Calculated properties

CsTe2O6 (Fd-3m), neutral hydrogen at an interstitial site, pure-element reservoirs, 36-atom supercell by DFT-PBEsol => energy of formation -0.06 eV
Pt4Ni5, thin (100)-oriented layer, film thickness ~8 Å, {110}-oriented with respect to the parent cubic axes, Fe in place of the outermost Ni by DFT-HSE06 (remark: doubtful: the cells may be in different spin or electronic states, so their differences needn't come from the stated change) => workfunction 4.11 eV
MnPdS2 (10-10) surface (R-3m), 4.5-Å-thick slab by vdW-DF-C09 => DOS within ~0.2 eV of E_F 0.615 states/eV per atom, spin polarization near the Fermi level -5.91 %, largest local spin magnetic moment μ_spin 2.476 μB
Au3Ag4 (C2/m) by optB86b-vdW (remark: doubtful: it includes the strain energy of another functional's geometry) => ΔH_f 0.00 eV per atom
Ta4Al5 (I4/mmm) by r²SCAN+SOC => DOS within ~0.4 eV of E_F 0.369 states/eV per atom
Sc2Rh4ZnAgB (I4mm) by r²SCAN+rVV10 => DOS within ~0.4 eV of E_F 0.222 states/eV per atom
ScCuSnS3 (P21/m), zinc substituting for copper, 1 in every 6 substituted by DFT-r2SCAN => unit-cell parameter a 3.844 Å, cell length b 9.809 Å, lattice parameter c 6.718 Å, mean dopant-site bond length (CN = 4) 2.318 Å, change in average atomic volume 1.333 %
Sr2Pt4CuAl3 (P-4m2), Ga substituting for Al (4-fold site), 1 in 12 by DFT-PBEsol => substitution energy E_sub 0.20 eV
Ti2V2CN3 (R-3m) by MACE-MPA-0 (machine-learned potential) => frequency of the lowest Γ-point optical mode (negative values denote imaginary frequencies) 131.1 cm-1
Sc6Al2N (Fm-3m), gallium substituting for aluminum, 1 in every 8 substituted by DFT-HSE06 => DOS within ~0.4 eV of E_F 0.690 states/eV per atom
Ru5Si3 (Pbam), germanium substituting for silicon (8-fold site), 1 in every 12 substituted by rev-vdW-DF2 => DOS within ~0.4 eV of E_F 0.802 states/eV per atom
V6WGe (Amm2), neutral vanadium vacancy (site 1 of 4), calculated in a cell of 32 atoms by AM05 => DOS within ~0.4 eV of E_F 1.021 states/eV per atom